Calculated properties

[DFT-PBE] CdMnCl4, sheet, -1% uniaxial strain in its plane, at right angles to a shortest lattice vector (remark: doubtful): directional harmonic mean hole mass ⟨1/mh*⟩⁻¹ = 1.579 mₑ
[PBE+rVV10L] GaS2Tl [P-6m2]: directional harmonic mean hole mass ⟨1/mh*⟩⁻¹ = 0.231 mₑ
[rev-vdW-DF2] GeSe2Sn, freestanding sheet: directional harmonic mean hole mass ⟨1/mh*⟩⁻¹ = 0.248 mₑ
[DFT-PBE] Al2Ga3InN6 [Cm], (001) plane strained biaxially by +0.5%: directional harmonic mean hole mass ⟨1/mh*⟩⁻¹ = 0.590 mₑ, strain energy per atom = 0.544 meV per atom, average in-plane stress (σxx + σyy)/2 (tensile > 0) = 1.548 GPa
[TPSS] S2ScTl [P63/mmc]: directional harmonic mean hole mass ⟨1/mh*⟩⁻¹ = 0.335 mₑ
[DFT-PBE] γ-Ge3N4 [Fd-3m] (remark: doubtful): directional harmonic mean hole mass ⟨1/mh*⟩⁻¹ = 0.972 mₑ
[DFT-PBEsol] CaMoO6Zr [P312] (remark: doubtful): directional harmonic mean hole mass ⟨1/mh*⟩⁻¹ = 3.605 mₑ
[DFT-PBE] antifluorite Li2Te [Fm-3m]: directional harmonic mean hole mass ⟨1/mh*⟩⁻¹ = 0.469 mₑ